monoclinic dialuminum tritelluride [Cc], at 1 GPa by r2SCAN => V/N 31.5 Å³/atom
In2AlP2Sb [P-3m1] by PBEsol => B0 76 GPa
trigonal FrCu₃S₂ [P-3m1] by BLYP+D4+SOC => calculated electronic band gap 1.78 eV
orthorhombic CsBrF₂ [Pnnm] by G0W0+BSE => lowest direct exciton binding energy 3.857 eV, lowest dipole-allowed exciton energy 6.172 eV, index of refraction n at a wavelength of 589 nm accounting for electron-hole attraction 1.519